Calculated properties

r2SCAN meta-GGA predicts that La5Ni2Al3 [Cmcm] (r2SCAN structure, axes b < c < a) has a ballistic conductance per area (across the (111) plane) of 0.256 ×10¹⁵ S/m².

DFT (PBEsol) gives Ca2 Ge3 Li1 [#58] (r²SCAN meta-GGA geometry, axes labelled b, a, c from longest to shortest) a ballistic conductance per area (across the (001) plane) of 0.309 ×10¹⁵ S/m², a ballistic conductance per area (across the (100) plane) of 0.123 ×10¹⁵ S/m², a ballistic conductance per area (across the (010) plane) of 0.0455 ×10¹⁵ S/m², a ballistic conductance per area (across the (110) plane) of 0.0943 ×10¹⁵ S/m², a ballistic conductance per area (across the (101) plane) of 0.290 ×10¹⁵ S/m² and a ballistic conductance per area (across the (011) plane) of 0.289 ×10¹⁵ S/m².

LAK gives Cu4 Ge4 Lu3 [#71] (crystal structure from r²SCAN, cell edges a, b, c in order of increasing length) a ballistic conductance per area (across the (001) plane) of 0.192 ×10¹⁵ S/m², a ballistic conductance per area (across the (100) plane) of 0.297 ×10¹⁵ S/m², a ballistic conductance per area (across the (010) plane) of 0.227 ×10¹⁵ S/m², a ballistic conductance per area (across the (110) plane) of 0.294 ×10¹⁵ S/m², a ballistic conductance per area (across the (101) plane) of 0.293 ×10¹⁵ S/m² and a ballistic conductance per area (across the (011) plane) of 0.231 ×10¹⁵ S/m².

LAK gives NaTl-type LiZn (r2SCAN-relaxed structure) a ballistic conductance per area (across the (001) plane) of 0.899 ×10¹⁵ S/m², a ballistic conductance per area (across the (110) plane) of 0.874 ×10¹⁵ S/m² and a ballistic conductance per area (across the (111) plane) of 0.903 ×10¹⁵ S/m².

r2SCAN + SOC predicts that CaZn5 [P6/mmm] (remark: not checked against measurements) has a ballistic conductance per area (across the (0001) plane) of 0.569 ×10¹⁵ S/m², a ballistic conductance per area (across the (10-10) plane) of 0.560 ×10¹⁵ S/m², a ballistic conductance per area (across the (11-20) plane) of 0.589 ×10¹⁵ S/m², a ballistic conductance per area (across the (10-11) plane) of 0.653 ×10¹⁵ S/m² and a ballistic conductance per area (mean over all planes) of 0.624 ×10¹⁵ S/m².

HSE06 hybrid DFT gives Co2 Si2 Zr1 [#139] (r2SCAN-relaxed structure) a ballistic conductance per area (across the (001) plane) of 0.695 ×10¹⁵ S/m², a ballistic conductance per area (across the (100) plane) of 0.463 ×10¹⁵ S/m², a ballistic conductance per area (across the (110) plane) of 0.442 ×10¹⁵ S/m², a ballistic conductance per area (across the (101) plane) of 0.498 ×10¹⁵ S/m² and a ballistic conductance per area (across the (111) plane) of 0.472 ×10¹⁵ S/m².

r2SCAN meta-GGA gives N1 V8 [#136] (r2SCAN-relaxed structure) a ballistic conductance per area (across the (001) plane) of 1.07 ×10¹⁵ S/m², a ballistic conductance per area (across the (100) plane) of 0.630 ×10¹⁵ S/m², a ballistic conductance per area (across the (110) plane) of 0.652 ×10¹⁵ S/m², a ballistic conductance per area (across the (101) plane) of 1.03 ×10¹⁵ S/m² and a ballistic conductance per area (across the (111) plane) of 0.999 ×10¹⁵ S/m².

DFT (PBEsol) gives Ni1 O1 Zr3 [#63] (r²SCAN geometry, a < c < b setting) a ballistic conductance per area (across the (111) plane) of 0.542 ×10¹⁵ S/m².

r2SCAN + SOC gives La2 Rh1 Si3 [#191] (r2SCAN-relaxed structure) a ballistic conductance per area (across the (0001) plane) of 0.260 ×10¹⁵ S/m², a ballistic conductance per area (across the (10-10) plane) of 0.210 ×10¹⁵ S/m², a ballistic conductance per area (across the (11-20) plane) of 0.214 ×10¹⁵ S/m² and a ballistic conductance per area (across the (10-11) plane) of 0.259 ×10¹⁵ S/m².

r2SCAN + SOC predicts that rutile iridium(IV) oxide (r2SCAN-relaxed structure) has a ballistic conductance per area (across the (001) plane) of 0.438 ×10¹⁵ S/m², a ballistic conductance per area (across the (100) plane) of 0.544 ×10¹⁵ S/m², a ballistic conductance per area (across the (110) plane) of 0.540 ×10¹⁵ S/m², a ballistic conductance per area (across the (101) plane) of 0.485 ×10¹⁵ S/m² and a ballistic conductance per area (across the (111) plane) of 0.512 ×10¹⁵ S/m².

DFT (PBEsol) predicts that Ag2 Ca1 [#74] (crystal structure from r²SCAN, cell edges a, b, c in order of increasing length) has a ballistic conductance per area (across the (001) plane) of 0.479 ×10¹⁵ S/m², a ballistic conductance per area (across the (100) plane) of 0.548 ×10¹⁵ S/m², a ballistic conductance per area (across the (010) plane) of 0.418 ×10¹⁵ S/m², a ballistic conductance per area (across the (110) plane) of 0.544 ×10¹⁵ S/m², a ballistic conductance per area (across the (101) plane) of 0.542 ×10¹⁵ S/m² and a ballistic conductance per area (across the (011) plane) of 0.446 ×10¹⁵ S/m².

r2SCAN + SOC predicts that Au1 Zr2 [#139] (r2SCAN-relaxed structure) (remark: the lattice has imaginary phonons at 295 K in one or more functionals) has a ballistic conductance per area (across the (001) plane) of 0.351 ×10¹⁵ S/m², a ballistic conductance per area (across the (100) plane) of 0.382 ×10¹⁵ S/m², a ballistic conductance per area (across the (110) plane) of 0.370 ×10¹⁵ S/m², a ballistic conductance per area (across the (101) plane) of 0.377 ×10¹⁵ S/m² and a ballistic conductance per area (across the (111) plane) of 0.370 ×10¹⁵ S/m².

HSE06 hybrid DFT predicts that L21 Cu2ZrAl (r2SCAN-relaxed structure) has a ballistic conductance per area (across the (001) plane) of 0.559 ×10¹⁵ S/m², a ballistic conductance per area (across the (110) plane) of 0.599 ×10¹⁵ S/m² and a ballistic conductance per area (across the (111) plane) of 0.635 ×10¹⁵ S/m².

DFT (PBEsol) predicts that ZrNiGa [P-62m] (remark: not checked against measurements; the lattice has imaginary phonons at 295 K in one or more functionals) has a ballistic conductance per area (across the (0001) plane) of 0.577 ×10¹⁵ S/m², a ballistic conductance per area (across the (10-10) plane) of 0.106 ×10¹⁵ S/m², a ballistic conductance per area (across the (11-20) plane) of 0.107 ×10¹⁵ S/m², a ballistic conductance per area (across the (10-11) plane) of 0.499 ×10¹⁵ S/m² and a ballistic conductance per area (mean over all planes) of 0.308 ×10¹⁵ S/m².

r2SCAN (VASP) gives NiAs-type IrSn [P63/mmc] (remark: not checked against measurements) a ballistic conductance per area (across the (0001) plane) of 0.603 ×10¹⁵ S/m², a ballistic conductance per area (across the (10-10) plane) of 0.722 ×10¹⁵ S/m², a ballistic conductance per area (across the (11-20) plane) of 0.711 ×10¹⁵ S/m², a ballistic conductance per area (across the (10-11) plane) of 0.675 ×10¹⁵ S/m² and a ballistic conductance per area (mean over all planes) of 0.667 ×10¹⁵ S/m².

r2SCAN meta-GGA gives NiAs-type CuSn (r2SCAN-relaxed structure) a ballistic conductance per area (across the (0001) plane) of 0.808 ×10¹⁵ S/m², a ballistic conductance per area (across the (10-10) plane) of 0.843 ×10¹⁵ S/m², a ballistic conductance per area (across the (11-20) plane) of 0.845 ×10¹⁵ S/m² and a ballistic conductance per area (across the (10-11) plane) of 0.815 ×10¹⁵ S/m².